## trigonal CaMg₂AsSb in #156
DFT-PBEsol results
heat of formation: -0.81 eV atom⁻¹

## tetragonal K₂MgH₄ in #139
DFT-r2SCAN results
heat of formation: -0.35 eV atom⁻¹

## tetragonal MgTiCuIn in #99
vdW-DF results
heat of formation: -0.06 eV atom⁻¹

## monoclinic PbSi₃ in #12
PET-OMAD-S (machine-learned potential) results
heat of formation: 0.29 eV atom⁻¹

## orthorhombic MgZr₃Pt₂PdAl₂ in #38
DFT-PBEsol results
heat of formation: -0.87 eV atom⁻¹

## orthorhombic In₆P₃As₂Sb in #25
optB88-vdW results
remark: doubtful: it includes the strain energy of another functional's geometry
heat of formation: -0.17 eV atom⁻¹

## monoclinic AgBSe₂ in #9
DFT-HSE06 results
heat of formation: -0.14 eV atom⁻¹

## tetragonal LaNi₂Ga₂ in #139
DFT-PBEsol results
heat of formation: -0.54 eV atom⁻¹